Computed values

ZrO2 in the antipolar Pbca structure, dual-substituted on the cation sublattice with 12.5% Gd and 12.5% Nb, stress-free, one quasi-random Zr24Gd4Nb4O64 cell by r2SCAN+rVV10 (remark: not checked against measurements) => relative energy (polar Pca2_1 phase = 0) -8.9 meV per formula unit
amorphous In-Ga-Zn oxide (In:Ga:Zn = 3:1:2), O atom (bonded to 2 In and 2 Zn at 1.95 to 2.17 Å), defect-free, quenched sample 7 by r2SCAN with semicore states (remark: such values missed their lab check; a learned potential made the glass) => C_Q(¹⁷O) 1.54 MHz
hydroxylated monoclinic HfO2(-111), with 2.3 terminal OH and 2.3 bridging OH per nm², band of the bend of OH bonded to two Hf (the highest in wavenumber of 5 such; one mode per cell) at the reacting site after the step O-HfCl3* + H2O → O-HfCl2(OH)* + HCl (earlier: HfCl4 binds at O-H and loses Cl as HCl), 1.3 nm² cell by DFT-PBEsol (remark: not checked against measurements; the product may have lower forms; rough, from few k-points) => sum of the two in-plane components of the infrared intensity per cell 130 km/mol
the reaction Mo(C6H6)2* → Mo(C6H6)* + C6H6* on Mo(110) precovered with 1.1 C6H6 per nm², 1.75 nm² cell by rev-vdW-DF2 (remark: this method missed its lab check on clean surfaces' barriers; the barrier may be too high, as the path starts above the reactants' lowest state; a lower path, on which other bonds change too, may exist; the path may rise further; only an estimate, as no saddle converged) => activation energy (E_a) relative to the adsorbed reactant state 1.54 eV
isolated neutral Se–Au atom pair, lowest electronic state found, relative to the separate atoms by scalar-relativistic PBE0 (remark: not checked against measurements) => pair interaction energy at an interatomic distance of 0.8 Å 574.3 eV, pair interaction energy at an interatomic distance of 0.9 Å 353.4 eV, pair interaction energy at an interatomic distance of 1 Å 219.1 eV, pair interaction energy at an interatomic distance of 1.1 Å 135.6 eV, pair interaction energy at an interatomic distance of 1.2 Å 84.24 eV, pair interaction energy at an interatomic distance of 1.3 Å 52.26 eV
NH3 adsorbed on dehydrated a-SiO2 with strained, exposed Si sites and a free OH density of 1.4 nm⁻², coverage 0.69 per nm², intact by RPBE-D3//r2SCAN+rVV10 (remark: the same calculation in r2SCAN+rVV10 missed its lab check; one small patch, and a learned potential made the glass; the surface is metastable, as it has a lower form) => E_ad (negative values indicate attraction to the surface) -1.37 eV
gaseous MnMe(CO)2, name: dicarbonyl(methyl)manganese by CCSD(T)//ωB97X-D3(BJ) (remark: not checked against measurements) => IP_vert 6.71 eV, AIE 6.24 eV, EA_v 0.77 eV, adiabatic EA 1.35 eV
amorphous InGaZnO_x (In/Ga/Zn molar ratio 1/2/1), O atom (bonded to 2 Ga; to 1 In and 2 Ga without the defect; 2.70 Å from the defect) at an O vacancy (charge 0; the missing O was bonded to 1 In and 2 Ga; nearest metals In at 1.6 Å, Ga at 1.7 Å, Ga at 2.1 Å, Ga at 3.5 Å and Ga at 3.7 Å) by LAK on r2SCAN geometries (remark: such values missed their lab check; a learned potential made the glass; the sign means little, as η is near 1) => C_Q(¹⁷O) -4.47 MHz
gas-phase dissociative ionization e⁻ + Ni(CNMe) → Ni⁺ + CNMe + 2 e⁻, CNMe: methyl isocyanide by ωB97M-V//ωB97X-D3(BJ) (remark: not checked against measurements; unsure, as CCSD(T) disagrees) => thermodynamic threshold energy at 0 K 8.73 eV
amorphous Si3N4, surface groups: 4.3 NH2/nm² + 4.3 NH/nm², tricarbonyl(trimethylenemethane)ruthenium adsorbed on a full inhibitor layer of butyltrihydroxysilane (bound by Si(nBu)(OH)3 + NH2* → SiC4H11O3* + NH3; 3.4 per nm²), less one molecule per cell,, 1.16 nm² cell by transition-state theory on HSE06-D3(BJ)//r2SCAN+rVV10 (remark: not checked against measurements; one patch of a glass that a learned potential made; the reference layer relaxed to a lower form; the slab has a lower form; with estimated vibrations) => Arrhenius parameter E_a of molecular desorption at 250 °C 0.59 eV, base-10 logarithm of the rate constant for desorption of the intact molecule in s⁻¹ at 150 °C 10.5, base-10 logarithm of the rate constant for desorption of the intact molecule in s⁻¹ at 250 °C 11.9, base-10 logarithm of the rate constant for desorption of the intact molecule in s⁻¹ at 350 °C 12.8
Si(001)-2×1 with adsorbed H on all spectator sites, band of the bend of GeH bonded to two Si (the lower in wavenumber of 2 such; one mode per cell) at the reacting site after the step Cl* + H* → HCl(g) (with both atoms from the first of two neighbouring top atoms that aren't dimerised (SiH-Cl and GeH-H); each site atom also has an outer H), 2.4 nm² cell by rev-vdW-DF2 (remark: not checked against measurements; the product may have lower forms) => out-of-plane IR intensity per cell 0.0 km/mol
PtAl (space group P213), Pt-Al divacancy by DFT (r2SCAN) (remark: not checked against measurements) => E_bind (positive = bound) for Al vacancy and Pt vacancy 0.31 eV